Computed values

IrFe$_5$ (space group Cmmm, no. 65), at 2.5 GPa by PBEsol → lattice parameter along the a axis 4.025 angstrom, b lattice parameter 8.611 angstrom, lattice parameter c 4.024 angstrom, ρ$_{calc}$ 11.23 g/cm³, nearest-neighbor distance averaged over all atoms 2.451 angstrom, min. Ir–1NN distance 2.492 angstrom
PdY$_8$ (space group P$\bar{6}$2m, no. 189), -2.4% biaxial strain in the (0001) plane by r²SCAN → lattice parameter along the a axis 8.987 angstrom, lattice parameter c 3.814 angstrom, ρ$_{calc}$ 5.090 g/cm³, nearest-neighbor distance averaged over all atoms 3.158 angstrom, min. Y–1NN distance 2.909 angstrom, d$_{max}$ from Y to its first coordination shell 3.814 angstrom
Ge2Bi2Se5, sheet by HSE06 → lattice parameter along the a axis 4.067 angstrom, nearest-neighbor distance averaged over all atoms 2.826 angstrom, separation of the outermost nuclei along the surface normal 13.46 angstrom
IrMoO5 (space group Pmma) by r²SCAN → lattice parameter along the a axis 6.887 angstrom, b lattice parameter 3.746 angstrom, lattice parameter c 6.188 angstrom, ρ$_{calc}$ 7.660 g/cm³, nearest-neighbor distance averaged over all atoms 1.899 angstrom
AlGa$_2$P$_3$ (space group Cm, no. 8), Cm order with 44% unlike pairs by r²SCAN → lattice parameter along the a axis 14.32 angstrom, b lattice parameter 3.849 angstrom, lattice parameter c 9.199 angstrom, ρ$_{calc}$ 3.531 g/cm³, nearest-neighbor distance averaged over all atoms 2.360 angstrom, conventional unit cell angle β 105.9 degrees
MgHfPd2 (space group Fm-3m) by r²SCAN → lattice parameter along the a axis 6.477 angstrom, ρ$_{calc}$ 10.16 g/cm³, nearest-neighbor distance averaged over all atoms 2.805 angstrom
GeSi2 (space group P-3m1), -2.4% biaxial strain in the (0001) plane by HSE06 → lattice parameter along the a axis 3.788 angstrom, lattice parameter c 19.39 angstrom, ρ$_{calc}$ 3.552 g/cm³, nearest-neighbor distance averaged over all atoms 2.343 angstrom, min. Ge–1NN distance 2.348 angstrom, d$_{max}$ from Ge to its first coordination shell 2.449 angstrom
PbRuBa$_2$S$_6$ (space group P4/mmm, no. 123), at 4 GPa by r²SCAN → lattice parameter along the a axis 4.915 angstrom, lattice parameter c 9.862 angstrom, ρ$_{calc}$ 5.404 g/cm³, nearest-neighbor distance averaged over all atoms 2.594 angstrom, min. Ru–1NN distance 2.280 angstrom, d$_{max}$ from Ru to its first coordination shell 2.457 angstrom
Ag$_3$SO$_4$F (space group P$\bar{4}$3m, no. 215) by HSE06 → lattice parameter along the a axis 5.046 angstrom, ρ$_{calc}$ 5.671 g/cm³, nearest-neighbor distance averaged over all atoms 1.936 angstrom, min. F–1NN distance 2.523 angstrom, d$_{max}$ from F to its first coordination shell 2.898 angstrom
Zr2CrMnCo2 (space group Cmcm) by PBEsol (remark: doubtful) → lattice parameter along the a axis 5.005 angstrom, b lattice parameter 8.484 angstrom, lattice parameter c 7.784 angstrom, ρ$_{calc}$ 8.184 g/cm³, nearest-neighbor distance averaged over all atoms 2.539 angstrom, min. Cr–1NN distance 2.380 angstrom
Ce$_2$Se$_2$BrCl (space group P$\bar{4}$m2, no. 115), +2% uniaxial strain along [001] by PBEsol → lattice parameter along the a axis 4.302 angstrom, lattice parameter c 7.941 angstrom, ρ$_{calc}$ 6.253 g/cm³, nearest-neighbor distance averaged over all atoms 2.986 angstrom, min. Se–1NN distance 2.971 angstrom, d$_{max}$ from Se to its first coordination shell 3.773 angstrom
PdMn$_3$Ti$_4$ (space group P4/mmm, no. 123), +1.6% uniaxial strain along [110] by r²SCAN (remark: doubtful) → lattice parameter along the a axis 4.335 angstrom, lattice parameter c 6.047 angstrom, ρ$_{calc}$ 6.763 g/cm³, nearest-neighbor distance averaged over all atoms 2.619 angstrom, min. Mn–1NN distance 2.595 angstrom, d$_{max}$ from Mn to its first coordination shell 2.692 angstrom